Simulation summary

When a (010)-oriented surface of Ti2Mo3Si4 (titanium molybdenum silicide) [P2_1/c] (slab thickness = 13.2 Å) is calculated with DFT-PBEsol, the near-Fermi-level density of states (DOS, window half-width ≈ 0.2 eV) is 0.677 states/eV per atom.

We ran rev-vdW-DF2 on the intermetallic TaRh2(010) surface [Cmmm] (slab thickness = 17.9 Å) and found that its near-Fermi-level density of states (DOS, window half-width ≈ 0.2 eV) is 0.564 states/eV per atom.

We ran HISS on a (11-20)-oriented film of CaNbB4 (calcium niobium boride) (thickness ≈ 8 Å, Mg substituted for the outermost Ca) and found that its near-Fermi-level density of states (DOS, window half-width ≈ 0.2 eV) is 0.276 states/eV per atom.

We ran hybrid DFT (HSE06) on the intermetallic PtPd5(010) surface [C2/m] (slab thickness = 12.4 Å) and found that its near-Fermi-level density of states (DOS, window half-width ≈ 0.2 eV) is 1.258 states/eV per atom.

When the intermetallic Au2AgZn4(10-11) surface [R-3m] (slab thickness = 7.4 Å) is calculated with HSEsol, the near-Fermi-level density of states (DOS, window half-width ≈ 0.2 eV) is 0.273 states/eV per atom.

We ran TM on the intermetallic NbIr(100) surface [Pmma] (slab thickness = 13.7 Å) and found that its near-Fermi-level density of states (DOS, window half-width ≈ 0.2 eV) is 0.633 states/eV per atom.

We ran DFT (r2SCAN) on the intermetallic HfAuIn(001) surface [Cmcm] (slab thickness = 6.8 Å) and found that its near-Fermi-level density of states (DOS, window half-width ≈ 0.2 eV) is 0.607 states/eV per atom.

We ran DFT-PBEsol on a (11-20)-oriented surface of K4PdAs2 (potassium palladium arsenide) [R-3m] (slab thickness = 8.3 Å) and found that its near-Fermi-level density of states (DOS, window half-width ≈ 0.2 eV) is 0.823 states/eV per atom.

We ran r2SCAN+rVV10 on the intermetallic CoAuSn4(101) surface [P4/mmm] (slab thickness = 14.8 Å) and found that its near-Fermi-level density of states (DOS, window half-width ≈ 0.2 eV) is 0.508 states/eV per atom.

When the intermetallic SrPtIn(010) surface [Pnma] (slab thickness = 9.1 Å) is calculated with DFT (r2SCAN), the near-Fermi-level density of states (DOS, window half-width ≈ 0.2 eV) is 0.576 states/eV per atom.

We ran DFT-PBEsol on a (001)-oriented surface of Ba2ScO4 (barium scandium oxide) [I4/mmm] (slab thickness = 6.6 Å) and found that its near-Fermi-level density of states (DOS, window half-width ≈ 0.2 eV) is 1.277 states/eV per atom.

When ZrPd4Zn5 [P4/mmm] is calculated with r2SCAN+SOC, the near-Fermi-level density of states (DOS, window half-width ≈ 0.2 eV) is 0.385 states/eV per atom.

When the intermetallic CoPt8(110) surface [I4/mmm] (slab thickness = 11.7 Å) is calculated with GAM, the near-Fermi-level density of states (DOS, window half-width ≈ 0.2 eV) is 1.284 states/eV per atom, the DOS spin polarization near EF is -41.27 % and the highest spin magnetic moment among all atomic sites is 2.259 Bohr magnetons.

When a (10-10)-oriented surface of Pt2Te (platinum telluride) [P6_3/mmc] (slab thickness = 13.5 Å) is calculated with DFT (r2SCAN) (remark: doubtful), the near-Fermi-level density of states (DOS, window half-width ≈ 0.2 eV) is 0.554 states/eV per atom.

We ran r2SCAN+SOC on a (11-20)-oriented surface of YHfN2 (yttrium hafnium nitride) [R-3m] (slab thickness = 6.5 Å) and found that its near-Fermi-level density of states (DOS, window half-width ≈ 0.2 eV) is 0.505 states/eV per atom.

We ran BEEF-vdW on the intermetallic Ba5CaMg4(101) surface [P4/mmm] (slab thickness = 4.2 Å) and found that its near-Fermi-level density of states (DOS, window half-width ≈ 0.2 eV) is 1.979 states/eV per atom.